the gas-phase reaction ZrCpCl3 → ZrCl3 + Cp by a collision-limit estimate on PBE0-D3(BJ) (remark: not checked against measurements) -> log₁₀ of the upper-bound high-pressure-limit rate coefficient in s⁻¹ at 200 °C -25.4, log₁₀ of the upper-bound high-pressure-limit rate coefficient in s⁻¹ at 300 °C -17.6, log₁₀ of the upper-bound high-pressure-limit rate coefficient in s⁻¹ at 400 °C -12.1
Pca2₁ HfO$_2$ with 6.25% Eu on cation sites, compensated by vacancies on 1.56% of O sites, zero external stress, single Hf$_{30}$Eu$_2$O$_{63}$ SQS cell, lowest-lying free (unconstrained) switching path found, 32-f.u. cell by r2SCAN+rVV10 (remark: 4f levels left out) -> V$_{TS}$ per cation 33.26 Å3, calculated band gap (at the transition state) 3.95 eV
amorphous In-Ga-Zn oxide (In:Ga:Zn = 2:3:1), O atom (bonded to 1 In and 2 Ga; 2.95 Å from the defect) at interstitial H (charge -1; as a hydroxyl; nearest metals Ga at 2.3 Å, In at 2.8 Å, In at 2.8 Å, In at 2.9 Å and Ga at 2.9 Å) by r2SCAN (remark: not checked against measurements; a learned potential made the glass; metals trap two of the electrons, and in HSE06 such forms are almost never as stable as charge +1; includes a lasting rearrangement of the glass; without the cell's charged background, about 0.2 eV higher per unit of positive charge; with the core hole its sign may differ) -> O 1s binding energy shift without final-state effects, relative to the O average in the defect-free film 0.39 eV, initial-state O 1s core-level binding energy shift relative to the same atom in the defect-free structure 0.12 eV
rhombohedral YOF (R-3m), Nb on Y's site by HSE06 (remark: a further charge may be stable) -> most positive stable charge state 2 e
ZrBr* on Si-terminated ZrSi$_2$(021) (c < a < b) by RPBE//rev-vdW-DF2 (remark: the same calculation in rev-vdW-DF2 missed its lab check) -> ΔE$_f$ (vs. Zr(s), HBr(g), H$_2$(g)) -2.59 eV
CHC* dissociation into CH* and C* on the Al-terminated Ni$_2$Al$_3$(10$\bar{1}$1) surface by optB88-vdW//rev-vdW-DF2 (remark: the same calculation in rev-vdW-DF2 missed its lab check) -> activation energy (E$_a$) relative to the adsorbed reactant state 1.41 eV
gaseous Ti(C2H5)(CH3)Cl2 by ωB97X-D3(BJ) -> dipole moment μ 2.34 D
beta-Ga2O3 (C2/m), Ca on Ga's site next to a vacancy of Ga, on the Ga site with 4 O neighbours at a mean 1.84 Å and the Ga site with 6 O neighbours at a mean 2.00 Å, net spin 1 μB at charge +1 and 2 μB at charge 0 by HISS (remark: the same atoms are lower as another defect; the spin is unsure; may be a broken-symmetry spin state; this method missed its lab check) -> ε(+/0) − E$_v$ 1.72 eV, E$_c$ − ε(+/0) 3.67 eV
hexagonal C2 Si1 Ti3 (#194), vacancy-mediated Os diffusion, substituting for Si, as a complex with a vacant Si site by PBEsol on r2SCAN geometries (remark: the same calculation in r2SCAN missed its lab check; diffusion in real samples may be far faster) -> activation energy for diffusion including the vacancy formation energy relative to bulk silicon 3.22 eV
SiO2 on 4H-SiC(11-20), O atom (bonded to 1 H at 0.98 Å and 1 Si at 1.64 Å with an angle of 112°; bonded to the added H; 1.5 Å into the amorphous SiO2 from the interface) at an O vacancy with added H (charge -1; 0.8 Å into the amorphous SiO2 from the interface) in a stack by r2SCAN ΔSCF on HSE06 geometries (remark: atoms' shifts narrowly missed their lab check; one small model of the interface; its carriers may lie in a trap of the stack's own; the passivant doesn't stay bonded at the defect) -> XPS binding-energy shift of O 1s from the same atom's defect-free value -1.36 eV
wurtzite GaN (P63mc), Be on Ga's site next to S on N's site, charge 0, Cs symmetry, local vibrational mode: the highest of 5, in a phonon gap by r2SCAN (remark: its lab check passed, but had no case like this) -> mode frequency (harmonic) 469 cm-1
reaction Ru(cymene)(chd)* → Ru(cyclo[C(CH(CH$_3$)$_2$)CHCHC(CH$_2$)CHCH])(chd)* + H* on Ru(0001) precovered with 5.7 CO per nm², 1.59 nm² cell, chd: 1,3-cyclohexadiene, cymene: p-cymene by rev-vdW-DF2 (remark: this method missed its lab check on clean surfaces' barriers) -> activation energy (E$_a$) relative to the adsorbed reactant state 0.45 eV, coverage-induced shift of the transition-state energy from its clean-surface value, both relative to the gas phase -0.13 eV